When a Zn atom (bonded to 4 O; 2.51 Å from the defect) at interstitial H (charge -1; as a hydroxyl; nearest metals Zn at 2.3 Å, In at 2.4 Å, Zn at 2.5 Å, Zn at 2.6 Å and In at 3.1 Å) in amorphous oxide of In and Zn in the atomic ratio 1:2 is calculated with DFT-r2SCAN (remark: not checked against measurements; a learned potential made the glass; it may ionize in a larger cell; metals trap two of the electrons, and in HSE06 such forms are almost never as stable as charge +1; includes a lasting rearrangement of the glass; without the cell's charged background, about 0.2 eV higher per unit of positive charge; with the core hole its sign may differ), the initial-state contribution to the Zn 1s binding energy shift from the average over Zn atoms in the defect-free film is 0.13 eV and the initial-state chemical shift of the Zn 1s XPS binding energy from the same atom's defect-free value is 0.29 eV.
When a Zn atom (bonded to 4 O; 2.90 Å from the defect) at interstitial H (charge +1; as a hydroxyl; nearest metals Ga at 2.4 Å, Ga at 2.4 Å, Zn at 2.5 Å, Zn at 2.6 Å and Zn at 2.9 Å) in amorphous oxide of Ga and Zn in the atomic ratio 1:1 is calculated with DFT-r2SCAN (remark: not checked against measurements; a learned potential made the glass; without the cell's charged background, about 0.2 eV higher per unit of positive charge; with the core hole its sign may differ), the initial-state contribution to the Zn 1s binding energy shift from the average over Zn atoms in the defect-free film is 0.27 eV and the initial-state chemical shift of the Zn 1s XPS binding energy from the same atom's defect-free value is 0.10 eV.
We ran DFT-r2SCAN on a Zn atom (bonded to 4 O; to 5 O without the defect; 2.33 Å from the defect) at interstitial H (charge -1; as a hydroxyl; nearest metals Zn at 2.3 Å, In at 2.5 Å, In at 2.7 Å, In at 2.8 Å and In at 2.9 Å) in amorphous In-Zn oxide (In:Zn = 2:1) (remark: not checked against measurements; a learned potential made the glass; it may ionize in a larger cell; metals trap two of the electrons, and in HSE06 such forms are almost never as stable as charge +1; without the cell's charged background, about 0.2 eV higher per unit of positive charge; with the core hole its sign may differ) and found that its initial-state contribution to the Zn 1s binding energy shift from the average over Zn atoms in the defect-free film is -0.01 eV and its initial-state chemical shift of the Zn 1s XPS binding energy from the same atom's defect-free value is 0.02 eV.
We ran DFT-r2SCAN on a Zn atom (bonded to 4 O; 2.79 Å from the defect) at interstitial H (charge -1; as a hydroxyl; nearest metals Ga at 2.4 Å, Ga at 2.4 Å, Ga at 2.7 Å, Zn at 2.8 Å and Ga at 3.1 Å) in amorphous oxide of Ga and Zn in the atomic ratio 2:1 (remark: not checked against measurements; a learned potential made the glass; metals trap two of the electrons; includes a lasting rearrangement of the glass; without the cell's charged background, about 0.2 eV higher per unit of positive charge; with the core hole its sign may differ) and found that its initial-state contribution to the Zn 1s binding energy shift from the average over Zn atoms in the defect-free film is 0.07 eV and its initial-state chemical shift of the Zn 1s XPS binding energy from the same atom's defect-free value is 0.46 eV.